(10-14) CoCl2, ligand transfer Cl* + H(Me2amd) → Me2amd* + HCl (Me2amd = N,N'-dimethylacetamidinate), which hands Me2amd to a top Co atom (originally bonded to 5 Cl), 1.49 nm² supercell
functional: RPBE//r2SCAN+rVV10
remark: r2SCAN+rVV10 missed its lab check on barriers; a lower path may exist; the saddle may be that of another motion
barrier height measured from the adsorbed state: 1.79 eV
energy of the TS referenced to the separated reactants: 1.33 eV
barrier for the reverse step, starting from the adsorbed products: 0.05 eV

bare β-Si3N4(0001), reaction BCl3 → BCl2* + Cl* (dissociative adsorption), cell area 1.50 nm²
functional: r2SCAN+rVV10
remark: this method missed its lab check on barriers; no saddle was found; the barrier from the intact adsorbed state is unknown
energy barrier from the path's initial state: 0.00 eV

α-cristobalite SiO2(101) with a single-silanol density of 4.9 nm⁻², reaction O-B(NMe2)2* + H2O → O-B(NMe2)(OH)* + HNMe2 (co-reactant's ligand exchange; following O-H* + B(NMe2)3 → O-B(NMe2)2* + HNMe2; the grafted B is bonded to one O of the surface), cell area 1.63 nm²
functional: r2SCAN+rVV10
remark: this method missed its lab check on barriers; a lower path may exist
intrinsic activation energy (adsorbed state to transition state): 0.85 eV
E(TS) − E(separated reactants): 0.08 eV
ΔE‡_rev (adsorbed products → TS): 1.02 eV

(NH2 + H)/GaN(10-10) at a coverage of one NH2 on each surface Ga and one H on each surface N, reaction N-H* + AlMe3 → N-AlMe2* + CH4 (first ligand exchange), cell area 0.99 nm²
functional: HSE06-D3(BJ)//r2SCAN+rVV10
remark: r2SCAN+rVV10 missed its lab check on barriers
intrinsic activation energy (adsorbed state to transition state): 1.22 eV
E(TS) − E(separated reactants): -0.40 eV
ΔE‡_rev (adsorbed products → TS): 1.92 eV

H/Ge(111) at a coverage of one H on every top-layer Ge atom, etch step (*Ge)GeCl3 + H2O(g) → *GeH + GeCl3(OH)(g) (H2O breaking the last Ge-Ge back bond), cell area 1.25 nm²
functional: HSE06-D3(BJ)//r2SCAN+rVV10 with a ωB97M-V cluster correction
remark: r2SCAN+rVV10 missed its lab check on barriers
barrier height ΔE‡ above the adsorbed pre-reaction complex: 2.57 eV
ΔE‡ measured from the separated reactants: 2.34 eV
ΔE‡_rev (adsorbed products → TS): 1.91 eV
overall energy barrier (largest increase from any state to a subsequent one, including desorption): 2.57 eV

clean c(4×4)β surface of AlAs(001), reaction H2S(g) → SH* + H* (dissociative adsorption) at the two atoms of one dimer (bare As and bare As), centrally placed dimer of its block, 1.28 nm² slab cell
functional: rev-vdW-DF2//r2SCAN+rVV10
remark: r2SCAN+rVV10 missed its lab check on barriers
intrinsic activation energy (adsorbed state to transition state): 1.21 eV
E(TS) − E(separated reactants): 1.01 eV
reverse barrier: 0.24 eV
overall Ea (max. rise from any state to a later state): 1.21 eV

5-coordinated surface site of ScF3 (100), ligand transfer F* + TiCl4 → Cl* + TiFCl3, which hands Cl to a top Sc atom (originally bonded to 5 F; already with 2 Cl in place of as many F), 1.62 nm² supercell
functional: r2SCAN+rVV10
remark: this method missed its lab check on barriers; a higher saddle may lie on the way; a lower path may exist; other bonds change too; the saddle covers only part of the step
barrier height measured from the adsorbed state: 0.35 eV
energy of the TS referenced to the separated reactants: -0.90 eV
barrier for the reverse step, starting from the adsorbed products: 0.00 eV
overall barrier including desorption (largest rise from any state to a later one): 0.95 eV

silicon (100) surface in the 2×1 reconstruction with one bromine atom at each end of every dimer, etch step (*Si)2(*SiBr)SiBr + H2O(g) → (*Si)2(*SiBr)Si(OH) + HBr(g) (H2O replacing Br), cell area 1.18 nm²
functional: RPBE//r2SCAN+rVV10
remark: r2SCAN+rVV10 missed its lab check on barriers; a higher saddle may lie on the way; the saddle covers only a later part of the step; the saddle may be that of another motion
barrier height ΔE‡ above the adsorbed pre-reaction complex: 0.77 eV
ΔE‡ measured from the separated reactants: 1.18 eV
overall energy barrier (largest increase from any state to a subsequent one, including desorption): 1.18 eV

hydroxylated wz-ZnO ((10-10)) with surface densities of 3.0 terminal OH, 3.0 bridging OH and 3.0 H2O per nm², reaction O-H* + AlMe2(OiPr) → O-AlMe(OiPr)* + CH4 (first ligand exchange), 1.34 nm² supercell
functional: r2SCAN+rVV10
remark: this method missed its lab check on barriers
ΔE‡ (from the adsorbed state): 0.80 eV
apparent barrier referenced to separated reactants: -1.43 eV
ΔE‡_rev (adsorbed products): 0.72 eV

uncovered InAs(110) surface, reaction SiH3(NiPr2) → SiH3* + NiPr2* (dissociative adsorption), 1.57 nm² supercell
functional: HSE06-D3(BJ)//r2SCAN+rVV10
remark: r2SCAN+rVV10 missed its lab check on barriers; a lower path may exist
ΔE‡ (from the adsorbed state): 1.40 eV
apparent barrier referenced to separated reactants: 0.41 eV
reverse barrier: 0.73 eV
effective energy barrier (largest climb from any state to any later state on the path): 1.40 eV

a-Si2N2O slab carrying 1.7 NH2, 3.4 OH and 3.4 NH per nm² of surface, etch step (*O)SiF3 + H2O(g) → *OH + SiF3(OH)(g) (H2O breaking the last Si-O back bond; once the site has reacted with 2 HF; the site also has a dative bond to *NH2), the Si atom with initial neighbours F 1.64 Å, F 1.64 Å, F 1.67 Å, N 1.74 Å, O 1.77 Å, cleaving its 1.77 Å bond, 1.18 nm² slab cell
functional: RPBE//r2SCAN+rVV10
remark: r2SCAN+rVV10 missed its lab check on barriers; a higher saddle may lie on the way; its edge-sharing tetrahedra may be unusually reactive; one patch of a glass that a learned potential made; one site of one small amorphous model; other bonds change too; the reference surface relaxed to a lower form; the surface is metastable, as it has a lower form
barrier height ΔE‡ above the adsorbed pre-reaction complex: 1.93 eV
ΔE‡ measured from the separated reactants: 1.64 eV
activation barrier in the backward direction from an intermediate: 2.62 eV

(110) ZnF2, ligand transfer F* + AlCl2(CH3) → Cl* + AlFCl(CH3), which hands Cl to a top Zn atom (originally bonded to 5 F), 1.65 nm² supercell
functional: rev-vdW-DF2//r2SCAN+rVV10
remark: r2SCAN+rVV10 missed its lab check on barriers; no saddle was found
barrier height measured from the adsorbed state: 1.77 eV

Ru(10-10) with 6.5 Cl per nm² on its terrace, etch step *RuOCl + *Cl → RuOCl2(g) (the Ru is an adatom, and takes Cl from the terrace), 0.92 nm² cell
functional: r2SCAN+rVV10
remark: not checked against measurements; r2SCAN+rVV10's magnetism here may be an artefact; the saddle may be that of another motion
ΔE‡: 0.42 eV
barrier for the reverse step, starting from the adsorbed products: 0.04 eV

α-Al2O3(0001) slab with a fluorinated surface holding 15.3 F per nm², ligand transfer F* + SnCl4 → Cl* + SnFCl3, which hands Cl to a top Al atom (originally bonded to 3 O and 3 F), 1.37 nm² supercell
functional: r2SCAN+rVV10
remark: this method missed its lab check on barriers; a lower path may exist; a surface atom is also pulled from its site
barrier height measured from the adsorbed state: 2.69 eV
energy of the TS referenced to the separated reactants: 2.33 eV
energy barrier of the back reaction from an intermediate: 0.24 eV

Cu(110) at zero adsorbate coverage, etch step CHF3(g) → CHF2 (on 2 Cu) + F (on 2 Cu) (CHF3 breaking its C-F bond), 1.08 nm² supercell
functional: RPBE//r2SCAN+rVV10
remark: not checked against measurements
barrier height measured from the adsorbed state: 1.49 eV
energy of the TS referenced to the separated reactants: 1.72 eV
reverse barrier: 1.36 eV
overall activation barrier (maximum energy increase from any state to a subsequent one): 1.72 eV

α-AlF3(01-12) with a single AlF3 ad-unit, ligand transfer F* + Hhfac → hfac* + HF, which hands hfac to the added Al atom (originally bonded to 5 F), 1.92 nm² supercell
functional: r2SCAN+rVV10
remark: this method missed its lab check on barriers; a higher saddle may lie on the way; a lower path may exist; the barrier may be largely the molecule's release from another site
barrier height measured from the adsorbed state: 2.15 eV
energy of the TS referenced to the separated reactants: 0.26 eV
barrier for the reverse step, starting from the adsorbed products: 0.09 eV